DFT-r2SCAN predicts that hydrogen interstitial (H_i) in low-density amorphous InGaZnO₄, density 5.24 g/cc (charge state -1, OH group bound to Ga (1.95 Å) and In (2.28 Å) through O, H···O distance to the next O 2.64 Å) (remark: a learned potential made the glass; this method's wavenumbers just missed their lab check) has a harmonic O-H stretching frequency of 3779 cm-1, an O–H bond length of 0.964 angstrom and a Bader charge of H of 0.57 e.
LAK on r²SCAN geometries predicts that an O atom (bonded to 4 Ga; to 3 Ga without the defect; 3.77 Å from the defect) at an O vacancy holding one H (charge -1; as H on metal; the missing O was bonded to 4 Ga; nearest metals Ga at 1.2 Å, Ga at 1.5 Å, Ga at 3.2 Å, Ga at 3.4 Å and Ga at 3.4 Å) in amorphous Ga₂O₃ (remark: such values missed their lab check; a learned potential made the glass; metals trap two of the electrons, and in HSE06 such forms are almost never as stable as charge +1) has a NQCC C_Q for ¹⁷O of 2.59 MHz.
r²SCAN+rVV10 gives the etch step F2(g) → F (on a further Si and a further Si) + F (on the site's own Si), with the surface's Si-Si and Si-Ge parted (the first reaction of F2 near the Si-Ge back bond of (*Ge)2(*GeH)SiH; Ge in place of three of the site's Si neighbours) on H-terminated Si(100)-(2×1), one H per dimer atom (surface unit cell of 1.18 nm²) (remark: this method missed its lab check on barriers; another bond may react more easily; no saddle was found) an energy barrier from the start of the reaction path of 0.00 eV.
DFT-r2SCAN gives t-Hf₀.₅Zr₀.₅O₂:Lu (P42/nmc) with 6.25% Lu on the cation sublattice and 1.56% charge-compensating V_O on the O sublattice (cell and ions relaxed to zero stress, single Hf₁₅Zr₁₅Lu₂O₆₃ SQS cell) (remark: not checked against measurements) a shortest edge length of the pseudo-cubic unit cell of 5.087 angstrom, a middle pseudocubic lattice parameter of 5.092 angstrom and a longest cell edge in the pseudocubic setting of 5.188 angstrom.
B2GP-PLYP-D3(BJ)//ωB97X-D3(BJ) gives the gas-phase dissociation SiCpMe2 → SiCpMe + CH3 (remark: not checked against measurements) a bond cleavage energy at 0 K of 2.10 eV.
rev-vdW-DF2 gives the I2_ad → 2 I_ad step on the Si-terminated IrSi(011) slab (bulk cell with b < a < c) (remark: the saddle is mainly another motion than the bond's breaking) an I···I distance in the TS, breaking bond of 3.05 angstrom, an imaginary frequency of the transition state (magnitude, rigid slab) of 17 cm-1, a Bader charge on the adsorbate in the transition state (net) of -0.43 e and a change in forward activation energy on including zero-point energy of 0.00 eV.
a mean-field microkinetic model on RPBE//rev-vdW-DF2 (worse than guessing on published processes) gives Co thermal ALD on Co(0001) with Co(CO)₃(NO) as the precursor and H₂O as the co-reactant (doses: 10 Pa for 2 s then 100 Pa for 10 s, with 5 s purges) (remark: this model missed its lab check; the model has no sink for the precursor's carbon, so any that stays limits growth; no sign that the precursor is stable) an ALD process window, max. temperature (50–400 °C scanned) of 350 °C.
r²SCAN-D4//ωB97X-D3(BJ) predicts that the gas-phase dissociative ionization e⁻ + CF3CH=CHCF3 → CF3CHCH + CF3⁺ + 2 e⁻ (parent molecule: (E)-1,1,1,4,4,4-hexafluoro-2-butene) has an Eth (thermochemical, 0 K) of 13.41 eV.
PBEsol ΔSCF on r²SCAN+rVV10 geometries gives an O atom (in Cl3H2HfO3Zr; bonded to H, Zr and Hf) of the adsorbed product of the step Zr-O-H* + HfCl4 → Zr-O-HfCl3* + HCl (earlier: ZrCl4 binds at O-H and loses Cl as HCl, then H2O replaces the grafted group's Cl with OH, releasing HCl (three times)) on α-cristobalite SiO₂(101) with 4.9 Q³ silanols/nm² (adsorption density 0.61 nm⁻²) (remark: its lab check passed, but had no case like this; the product may have lower forms) an O 1s core-level binding energy (CLBE, from the surface's pre-adsorption vacuum level, aligned to one measured peak) of 538.45 eV and a ΔEB(O 1s) relative to the substrate line of 0.51 eV.
ωB97M-V//ωB97X-D3(BJ) gives the gas-phase dissociative electron attachment e⁻ + dmamp → (CH3)2NCH2C(CH3)2 + O⁻ (parent molecule: 1-dimethylamino-2-methyl-2-propoxyl radical) (remark: not checked against measurements) an Eth (thermochemical, 0 K) of 2.49 eV.
In the lab, Au2Lu (I4/mmm) shows a = 3.623, c = 8.875 Å (MoSi2 type). DFT-r2SCAN predicts that Au₂Lu (No. 139) has a unit cell dimension a of 3.650 angstrom and a cell length c of 8.907 angstrom.
CCSD(T)//ωB97X-D3(BJ) predicts that the gas-phase silylation reaction Ga(C₂H₅)₃ + SiH₄ → Ga(C₂H₅)₂(SiH₃) + C₂H₆ (remark: not checked against measurements) has a molar reaction enthalpy ΔrH at T = 298 K of -27.9 kJ/mol.